Simulation summary

According to DD-PBE0 on HSE06 geometries, Ru on Al's site in alpha-Al2O3 [R-3c] (charge -2, spin 1/2, about C1 symmetry, nucleus: O with 3 Al at 1.75 to 1.86 Å and 1 Ru at 2.23 Å, 2.23 Å from the atom with the most spin) (remark: this charge is never the stable one) has a ¹⁷O isotropic hyperfine coupling constant of -74.5 MHz, an anisotropic ¹⁷O hyperfine coupling constant b (A∥ = a + 2b) of -9.18 MHz, a nuclear quadrupole coupling constant of ¹⁷O of 2.48 MHz and a net spin within the atom's Voronoi cell of 0.062 electrons. According to r²SCAN on HSE06 geometries, the (Y_Zr + Hᵢ) complex in HZO [Pc, monoclinic] (polar orthorhombic phase, Hf and Zr in alternate (001) planes, charge +1, spin 1/2, about C1 symmetry, nucleus: O with 2 Hf at 2.06 to 2.33 Å, 1 Zr at 2.20 Å and 1 O at 2.34 Å, 2.34 Å from the atom with the most spin) (remark: a lower, rearranged state exists; in a test radical the isotropic part was over 25% off the all-electron value) has a ¹⁷O isotropic hyperfine coupling constant of -56.7 MHz and an anisotropic ¹⁷O hyperfine coupling constant b (A∥ = a + 2b) of -54.1 MHz. According to r²SCAN on HSE06 geometries, the (Al_Si + Y_Zr) complex in zircon (ZrSiO₄) (charge -1, spin 1/2, about Cs symmetry, nucleus: O with 1 Si at 1.63 Å and 2 Zr at 2.13 to 2.31 Å, 2.74 Å from the atom with the most spin, mean of 2 alike) (remark: in a test radical the isotropic part was over 25% off the all-electron value) has a ¹⁷O isotropic hyperfine coupling constant of -7.75 MHz and an anisotropic ¹⁷O hyperfine coupling constant b (A∥ = a + 2b) of -7.55 MHz. According to r²SCAN on HSE06 geometries, the (Hf_Ge + v_O) complex in quartz-type germanium dioxide (charge +1, spin 1/2, about C1 symmetry, nucleus: O with 2 Ge at 1.74 to 1.78 Å, 1.78 Å from the atom with the most spin) (remark: this charge is never the stable one; in a test radical the isotropic part was over 25% off the all-electron value) has a ¹⁷O isotropic hyperfine coupling constant of -33.2 MHz and an anisotropic ¹⁷O hyperfine coupling constant b (A∥ = a + 2b) of -22.6 MHz.